Computed values

| Formula | Space group | System | Method | Remark | Result |
|---|---|---|---|---|---|
| Co3IrAl2Ga2 | Pmmm | - | PBEsol+SOC | - | density of states within about 0.4 eV of the Fermi energy 0.500 states/eV per atom; maximum local spin moment 0.144 μ_B; magnitude of the largest atomic orbital magnetic moment 0.003 μ_B |
| α-quartz GeO2 | P3121 | Pd substituting for Ge, 1 in 9 | WC | doubtful: it includes the strain energy of another functional's geometry | energy of substitution 6.26 eV |
| ZrFe5Ga7 | C2 | neutral Ga vacancy (next to 6 Fe, 7 Ga and 1 Zr), 26-atom cell, μ_i = μ_i(pure element) | r2SCAN+rVV10 | doubtful: it includes the strain energy of another functional's geometry | E_form 2.09 eV |
| Ba2GeO4 | I4/mmm | - | DFT-LDA | - | calculated bandgap 2.53 eV |
| SrZn11 | I41/amd | - | PET-OMat-S (machine-learned potential) | - | enthalpy of formation -0.17 eV atom⁻¹ |
| CuCdAlS3 | Cm | neutral S vacancy (next to 1 Al, 2 Cd and 1 Cu), 36-atom cell, from the pure elements | DFT (r2SCAN) | - | E_form 2.92 eV |
| IrRhZn4Si2(11-20) surface | P-6m2 | 4.0 Å thick film | hybrid DFT (HSE06) | - | vacuum work function 4.66 eV |
| NbMo4 | - | (010) thin film, around 9 Å thick, {110} surface in the parent cubic setting, substitutional W on the outermost Mo sites | DFT (PBEsol) | - | avg. NN distance r_NN 2.682 Å; thickness between the outermost atoms 6.861 Å; minimum distance d_min from a substitution site to any atom in the rest of the slab 2.651 Å |